Calculations on the metal-to-metal interface of bcc Mo(001) with an interfacial O dose of 15.1 × 10¹⁴ at/cm² (written bottom/top, parallel close-packed rows) with LAK + Landauer transport (remark: the same calculation in r2SCAN missed its lab check on sharp joins of pure metals; an idealized interface; a lower structure may exist) yield a specific resistance of 2.51 fΩ m², a mean electron reflection probability of 75.2 % and a Landauer conductance per area of 0.2991 ×10¹⁵ S/m².

Calculations on Ge-H bond cleavage in Ge(GeH₃)₂(SiH₃)-H (SiGe cluster model) by aqueous OH⁻ (microsolvated by 3 additional H2O, c(etchant) = 1 mol/L, direct path without an adduct) with ωB97M-V/SMD//B3LYP-D4 (remark: this method missed its lab check; no saddle was found, so a constrained structure stands in for it) yield an electronic energy of the first transition state relative to the separated reactants (Ge-O forms and Ge-H breaks) of 71.0 kJ/mol.

With DD-PBE0 on HSE06 geometries, we obtain for a Na-for-Ga substitution (NaGa) in gallium(III) nitride (charge -1, spin 1/2, about Cs symmetry, nucleus: Na with 4 N at 2.19 to 2.26 Å, part of the defect, 2.26 Å from the atom with the most spin) (remark: the isotropic part lacks core polarization) an isotropic ²³Na hyperfine coupling a of -14.5 MHz and an axial ²³Na hyperfine coupling b (A∥ = a + 2b) of 10.6 MHz.

With HSE06, we obtain for a vacant oxygen site near the boundary between amorphous Al₂O₃ and the (2̄01) face of β-phase Ga₂O₃ (d = 1.0 Å from interface 2 into a-Al₂O₃, local coordination 3 × Al) (remark: one site in one model; a lower structure may be missing; this method missed its lab check) an effective correlation energy U (charge +1) of -1.03 eV.

With ωB97X-D3(BJ), we obtain for gaseous SbMe2(SMe) (name: (methanethiolato)dimethylantimony) a zero-point energy of 3.059 eV.

With optB88-vdW//r2SCAN+rVV10, we obtain for the reaction C2H3O2* + H* → AcOH at a full inhibitor layer of acetic acid (bound by AcOH + OH* → C2H3O2* + H2O; 0.7 per nm²) on methylated amorphous SiO₂ as a model for SiOCH, with 2.8 Si–CH₃ nm⁻² and 1.4 OH nm⁻² (1.45 nm² supercell) (remark: r2SCAN+rVV10 missed its lab check on layers' densities and losses; a lower path may exist; one patch of a glass that a learned potential made; the products lie above the transition state; the saddle may be that of another motion; the slab may have a lower form) an activation barrier of 0.86 eV.

Calculations on atomically smooth, adsorbate-free Si-terminated MoSi₂(101) in the C11b structure (termination whose next layer down is (Si) at a depth of 0.98 Å, minimal surface unit cell) with r2SCAN + Boltzmann transport (remark: this method missed its lab check on pure metals) yield a diffuseness 1 - p of electron scattering (share of drift momentum lost, 0 if specular) of 0.544, an added resistivity times thickness per surface of a thick film (averaged over current directions) of 62.18 μΩ cm nm, an added resistivity times thickness per surface of a thick film (current along [010]) of 3.38 μΩ cm nm, an added resistivity times thickness per surface of a thick film (current along [10-1]) of 121.87 μΩ cm nm, a diffuseness 1 - p of electron scattering (share of drift momentum lost, 0 if specular) (before relaxation) of 0.544 and an added resistivity times thickness per surface of a thick film (if it were fully diffuse) of 114.29 μΩ cm nm.

With rev-vdW-DF2, we obtain for Ta((CH3)3CNH)N adsorbed on N-terminated ε-TaN(10-11) a C-N bond length within the adsorbate of 1.50 Å.

Calculations on the gas-phase dissociative ionization e⁻ + Cu(NEtMe) → Cu⁺ + NEtMe + 2 e⁻ with CCSD(T)//ωB97X-D3(BJ) (remark: not checked against measurements) yield a thermochemical threshold energy at 0 K of 9.90 eV.

Calculations on the SeF₅ + F channel of gas-phase SeF₆ dissociation with r2SCAN-D4//ωB97X-D3(BJ) (remark: not checked against measurements) yield a bond dissociation energy at 0 K of 3.55 eV.

With HSE06, we obtain for polar Pca2₁ Hf₀.₅Zr₀.₅O₂ with cation-site fractions of 6.25% Lu and 6.25% Ta (cell and ions relaxed to zero stress, single Hf₁₄Zr₁₄Lu₂Ta₂O₆₄ SQS cell, single-domain state, 1 along the long axis, 3 along P measured from the fluorite phase) (remark: not checked against measurements) a piezoelectric constant d33 of -1.6 pm/V, a piezoelectric constant d31 of -4.6 pm/V, a piezoelectric constant d32 of -1.8 pm/V, a piezoelectric constant d15 of -3.8 pm/V, a piezoelectric constant d24 of 6.5 pm/V and a piezoelectric constant d33,f of a clamped film (along c) of -3.37 pm/V.

With PBEsol, we obtain for a 6-atom iridium nucleus on the clean RuO₂(110) surface (most stable cluster geometry obtained, surface reaction not included) (remark: the same calculation in r2SCAN+rVV10 missed its lab check; rests on an intact structure that is metastable against reacting with the surface; the slab's magnetism may be an artefact) a binding energy per atom against isolated adatoms (positive if bound) of 1.80 eV, an energy to detach one atom as an isolated adatom of 1.83 eV and an energy to split into adsorbed clusters of 4 and 2 atoms of 2.76 eV.